Y4SbAsSe2 (P2/m), Ge substituting for Sb, 1 in 4
functional: r2SCAN
mean density of states in a window of roughly ±0.4 eV centred on EF: 0.324 states/eV per atom

GeNi3PtSi3 (R3, #146), point defect Co_{Pt}, sublattice concentration 1/4
functional: OFR2
mean density of states in a window of roughly ±0.4 eV centred on EF: 0.387 states/eV per atom

Zr6NO (R-3), neutral N vacancy, 32-atom cell
functional: r²SCAN+rVV10
mean density of states in a window of roughly ±0.4 eV centred on EF: 0.625 states/eV per atom

Au3Y4Zn (P4/mmm, #123), neutral point defect Au_{Zn}, 32 atoms per supercell
functional: BEEF-vdW
mean density of states in a window of roughly ±0.4 eV centred on EF: 0.782 states/eV per atom

S2SbSc4 (P21/m, #11), neutral point defect Vac_{Sc} (4-fold site), 28 atoms per supercell
functional: PBEsol
remark: doubtful: it relaxed to a cell whose proportions differ from the given one's by over 8%
mean density of states in a window of roughly ±0.4 eV centred on EF: 0.608 states/eV per atom

BaSr2Zn (P4mm, #99), neutral point defect Ba_{Sr} (12-fold site), 32 atoms per supercell
functional: r²SCAN+SOC
mean density of states in a window of roughly ±0.4 eV centred on EF: 1.013 states/eV per atom

Pd2Te3 (R-3m, #166), neutral point defect Vac_{Pd}, 35 atoms per supercell
functional: PBEsol
mean density of states in a window of roughly ±0.4 eV centred on EF: 0.541 states/eV per atom

Mo3S6Se2V (P-6m2, #187), point defect Sb_{S} (site 2 of 3), sublattice concentration 1/18
functional: LDA
mean density of states in a window of roughly ±0.4 eV centred on EF: 0.338 states/eV per atom
spin polarisation of the electronic states near the Fermi level: -1.69 %
total magnetization of the cell: 2.051 μ_B
maximum atom-resolved spin moment: 0.629 μ_B

AgCu6Ir (P4/mmm, #123), neutral point defect Vac_{Ag}, 32 atoms per supercell
functional: r²SCAN+SOC
mean density of states in a window of roughly ±0.4 eV centred on EF: 0.595 states/eV per atom

RuPtNi3Al3 (Amm2)
functional: PBEsol
mean density of states in a window of roughly ±0.4 eV centred on EF: 0.612 states/eV per atom

Mo5Nb2W5 (C2/m, #12), neutral point defect Vac_{Nb}, 36 atoms per supercell
functional: r2SCAN
mean density of states in a window of roughly ±0.4 eV centred on EF: 0.522 states/eV per atom

AuIn3Pd5 (P63/mcm, #193), neutral point defect Vac_{Au}, 36 atoms per supercell
functional: r2SCAN
mean density of states in a window of roughly ±0.4 eV centred on EF: 0.337 states/eV per atom